First-principles data

## bare tetragonal SrTiO3(001), SrO-ended, ordered monolayer of the phosphonic acid C6H7O3P (R-PO(OH)2 → RPO3H* + H*, R = phenyl, H* on a surface anion)
r2SCAN+rVV10 on rev-vdW-DF2 geometries results
remark: this kind of calculation missed its lab check; at one density or more, protons moved, so the layer isn't quite the equation's product; at one density or more, includes a rearrangement of the surface
packing density with the lowest energy per molecule (out of 2.2, 3.3 and 4.95): 2.20 molecules/nm²

## pristine NiSi(010) in the Pnma setting with b as the smallest lattice parameter, surface Ni atom (bonded to 4 Si, and to S of the adsorbate; 0.3 Å above the adsorbate-free surface's top heavy atom) beside intact adsorbed BuSH, areal coverage of 0.89 per square nanometer
r2SCAN ΔSCF on r2SCAN+rVV10 geometries results
remark: its lab check passed, but had no case like this; the thin slab distorts; the surface is metastable, as it has a lower form; its calibration, in a metal, may not carry over; at best metastable, as a reacted form is lower
core-level Ni 2p3/2 binding energy (from the Fermi level, calibrated to one measured line): 853.09 eV

## θ-TaN(0001), with a full layer of NH in the places of the next N, band of the symmetric Ta-N stretch of NH bonded to three Ta (mixed with the skeletal bend at NH bonded to three Ta; 11 modes per cell), A$_{cell}$ = 0.9 nm²
rev-vdW-DF2 results
remark: such values missed their lab check in r2SCAN+rVV10; an idealized termination
harmonic wavenumber (intensity-weighted mean): 586 cm-1

## the reaction SiH3Cl* → SiH2Cl* + H* on Si-terminated MnP-type RhSi(011) (axes b < a < c) precovered with 4.4 CH2CHCH2 per nm², 1.58 nm² cell
optB88-vdW//rev-vdW-DF2 results
remark: the same calculation in rev-vdW-DF2 missed its lab check on clean surfaces' barriers; the layer rearranges into a higher form than its reference, and a lower one may exist; DFT didn't follow the whole path
reverse activation barrier from the separately adsorbed products: 1.39 eV
energy of the transition state relative to the gas-phase reactant: 0.46 eV

## amorphous ternary oxide containing gallium and zinc in a mole ratio of 1 to 1, O atom (bonded to 2 Ga and 1 Zn; 2.96 Å from the defect) at an O vacancy holding one H (charge -1; as H on metal; the missing O was bonded to 1 Ga and 2 Zn; nearest metals Ga at 1.7 Å, Zn at 2.0 Å, Zn at 2.3 Å, Zn at 2.8 Å and Ga at 3.6 Å)
LAK on r2SCAN geometries results
remark: such values missed their lab check; a learned potential made the glass; it may ionize in a larger cell; metals trap two of the electrons
quadrupole coupling C_Q of ¹⁷O: 4.47 MHz

## Ru(CO)$_5$ on Al-terminated RuAl(100) with 14.9 preadsorbed Al atoms per nm², lateral cell area: 1.61 nm²
rev-vdW-DF2 results
remark: an adsorbed state may be short-lived; the layer is metastable
net Bader charge on the adsorbate: -6.61 e
work function change on adsorption: 0.39 eV
highest harmonic wavenumber of the adsorbate: 1990 cm-1

## IrAl (CsCl prototype), Σ3 (112)[1$\bar{1}$0] symmetric tilt grain boundary, Mo on Al site, area per solute atom of 0.88 nm²
RPBE results
remark: not checked against measurements
Rice-Wang change in the work of separation per solute atom (negative if embrittling) (solute left where the cleavage finds it): 0.21 eV

## single cobalt adatom on Ta(110) whose surface layer is a quarter W
transition-state theory on r2SCAN+rVV10 results
remark: not checked against measurements; functionals disagree on its spin; the added element's arrangement is assumed
rate per path of hopping in the easiest direction (25 °C): 0.24 s⁻¹
rate per path of hopping in the easiest direction (100 °C): 100 s⁻¹
rate per path of hopping in the easiest direction (250 °C): 100000 s⁻¹
rate per path of hopping in the easiest direction (400 °C): 4.7e+06 s⁻¹

## cubic OsAl (Pm$\bar{3}$m, #221), I$_{i}$ diffusion, lowest-energy state has I occupying an Al site with that Al displaced, partial pressures of HI and H$_2$ both 1 bar, assuming dilute solution and no compound
r2SCAN + harmonic transition-state theory results
remark: not checked against measurements; the lowest interstitial has a host atom off its site, which may take a high barrier to reach; the small cell strains the interstitial, raising its energy; the small cell strains the saddle, raising its energy; one saddle of the network is mostly a move of host atoms, with an assumed prefactor; reaching this path from the most stable site may cost more
log10 of the permeability in atoms/(m s) (100 °C): -141.9
log10 of the permeability in atoms/(m s) (400 °C): -71.4
log10 of the permeability in atoms/(m s) (800 °C): -38.5

## α-quartz GeO2 (P3121), F on O's site next to a vacancy of Ge, charge 0, spin 1/2, about C1 symmetry, nucleus: O with 1 O at 1.45 Å and 1 Ge at 1.81 Å, part of the defect, 2.86 Å from the atom with the most spin
HSE06 hybrid DFT results
principal ¹⁷O hyperfine value (smallest in size): -3.96 MHz
principal ¹⁷O hyperfine value (middle in size): -4.01 MHz
principal ¹⁷O hyperfine value (largest in size): -12.1 MHz
core-polarization part of the isotropic ¹⁷O hyperfine coupling: 1.97 MHz

## wurtzite aluminum nitride (P6$_3$mc, #186), Ga incorporated on the Al sublattice paired with a N-site vacancy (Ga$_{Al}$–V$_{N}$), total magnetization (μB): 0 for q = +3, 1 for q = +2
r2SCAN meta-GGA results
remark: such values missed their lab check
relaxation energy (charge +3, from the geometry of charge +2): 0.98 eV
Huang Rhys factor (charge +3, from the geometry of charge +2): 29
effective phonon energy (charge +3, along the +3/+2 configuration coordinate): 28 meV
relaxation energy (charge +2, from the geometry of charge +3): 1.13 eV
Huang Rhys factor (charge +2, from the geometry of charge +3): 32
effective phonon energy (charge +2, along the +3/+2 configuration coordinate): 31 meV

## reaction Ru(C6H6)(chd)* → Ru(cyclo[CCHCHCHCHCH])(chd)* + H* on Ru(10-15) precovered with 5.9 O per nm², 1.69 nm² cell, chd: 1,3-cyclohexadiene
rev-vdW-DF2 results
remark: this method missed its lab check on clean surfaces' barriers; the layer rearranges into a higher form than its reference, and a lower one may exist; the search may have missed a lower arrangement of the layer
energy of the transition state relative to the gas-phase reactant: -2.72 eV
energy of the transition state less that on the clean surface, both relative to the gas: 1.12 eV

## clean C54 TiSi$_2$(001) surface, surface Ti atom (bonded to 8 Si, and to I of the adsorbate; level with the adsorbate-free surface's top heavy atom; one of 4 alike) beside reacted SiI4 (split into Si (on Si and Ti) and 4 × I (on Ti)), areal coverage of 0.64 per square nanometer
r2SCAN on r2SCAN+rVV10 geometries results
remark: the thin slab distorts; the surface is metastable, as it has a lower form; other products may be lower
Bader charge of Ti (ground state): 1.31 e
Bader charge of Ti (with the core hole, counting its charge): 0.91 e
range of the initial-state Ti 2p3/2 shifts over the like atoms (highest less lowest): 0.11 eV

## interfacial P replacing Sc in the CSL-matched Al$_3$Sc/3C-SiC (111)/(111) interface with Si-terminated 3C-SiC, interfacial solute density of one atom per 1.16 nm², 4:13 surface cells in coincidence at 13.9°, SiC side strained by 4.1% and 4.1%
RPBE results
remark: the same calculation in r2SCAN missed its lab check; an idealized interface, with no sites tried inside the SiC; the conductor would break within itself first
Rice-Wang change in the work of separation per solute atom (negative if embrittling) (solute on the Al3Sc fracture surface): 0.84 eV

## TiN(001)–amorphous Al$_2$O$_3$–TiN(001) junction with O added at an areal density of 5.2 nm⁻², added O atom (bonded to 6 Ti at 2.17 to 2.21 Å; 4.3 Å into the electrode from the electrode's outer plane) at O on N's site (4.3 Å into the electrode from the electrode's outer plane) in a stack
r2SCAN meta-GGA results
remark: one small model of the interface; the stack has a lower, rebuilt form
Bader charge of O (ground state): -1.47 e

## hydroxylated bixbyite Y$_2$O$_3$(111) surface with 3.1 bridging OH groups per nm², F atom (in C5HF6O2; bonded to C; one of 6 alike) of reacted hexafluoroacetylacetone (enol) (split into C5HF6O2 (on Y) and H (on O)), areal coverage of 0.52 per square nanometer
HSE06 ΔSCF on r2SCAN+rVV10 geometries results
remark: its lab check passed, but had no case like this; other products may be lower
core-level F 1s binding energy (from the vacuum level of the adsorbate-free surface, calibrated to one measured line): 693.00 eV

## N transfer from adsorbed HfNCl to the Hf/N-terminated HfN(100) surface to give HfCl* and N*
harmonic transition-state theory on optB88-vdW//rev-vdW-DF2 results
remark: the same calculation in rev-vdW-DF2 missed its lab check on barriers
log10 of the forward rate constant in s⁻¹ (200 °C): -20.9
log10 of the forward rate constant in s⁻¹ (300 °C): -15.1
log10 of the forward rate constant in s⁻¹ (400 °C): -10.9
log10 of the backward rate constant in s⁻¹ (300 °C, per site at unit coverages): 9.7

## (0001) face of beta-Si$_3$N$_4$ carrying 6.0 NH$_2$ sites and 6.0 NH sites per nm², band of the antisymmetric Si-N stretch of N bonded to Hf and two Si (one mode per cell) at the reacting site after the step N-H* + N-Hf(NH2)3* → (N)2Hf(NH2)2* + NH3 (earlier: HfCl4 binds at N-H and loses Cl as HCl, then NH3 replaces the grafted group's Cl with NH2, releasing HCl (three times)), A$_{cell}$ = 1.5 nm²
DFT (PBEsol) results
remark: the product may have lower forms
mean length of the stretching bonds: 1.680 Å

## Ni atom dissolved interstitially in amorphous Zr$_2$Al$_2$O$_7$, for q = -1, averaged over cells with only the lowest-energy site of each counted
r2SCAN meta-GGA results
remark: a learned potential made the glass; charge or spin leaves the guest in some cells
Bader charge of Ni: 0.34 e
net spin moment: 1 μB

## hydroxylated hexagonal La$_2$O$_3$(0001) with a surface OH concentration of 10.0 × 10¹⁴ cm⁻², surface O atom (bonded to 2 H and 2 La; donating 2 H bonds to O; 0.3 Å above the adsorbate-free surface's top heavy atom) beside reacted HBr (split into Br (on La) and H (on O)), areal coverage of 0.83 per square nanometer
r2SCAN+rVV10 results
remark: one of several forms of this termination; the surface is metastable, as it has a lower form; other products may be lower
shortest bond length O-H: 0.97 Å
longest bond length O-H: 1.02 Å
shortest bond length O-La: 2.60 Å
longest bond length O-La: 3.05 Å
shortest hydrogen-bond length from H to its acceptor (donated to O): 1.55 Å

## adsorbate-free Mo (110) facet, intact adsorbed Hf(NEtMe)4, areal coverage of 0.65 per square nanometer
r2SCAN on r2SCAN+rVV10 geometries results
work function with the adsorbate: 3.15 eV

## Ti atom dissolved interstitially in amorphous Si$_3$N$_4$, energetically preferred site of each cell, arithmetic mean over cells
HSE06 on r2SCAN geometries results
remark: not checked against measurements; a learned potential made the glass; the guest binds to a flaw of the glass in some cells
transition level above valence band (+1/0): 2.48 eV

## adsorbate-free Rh (111) facet, O atom (bonded to N) of intact adsorbed Co(CO)3(NO), areal coverage of 1.01 per square nanometer
PBEsol ΔSCF on r2SCAN+rVV10 geometries results
remark: its lab check passed, but had no case like this; at best metastable, as a reacted form is lower; a charge-transfer final state, so the main line may lie higher
core-level O 1s binding energy (from the Fermi level, calibrated to one measured line): 532.83 eV

## hexagonal rhenium (Re) (P6$_3$/mmc, #194), freestanding 2.9 nm thick membrane with (0001) surface orientation, made, number of atomic layers N = 13
PBEsol on rescaled r2SCAN geometries results
remark: a lower magnetic state may have been missed
density of states at the Fermi level: 0.748 states/(eV atom)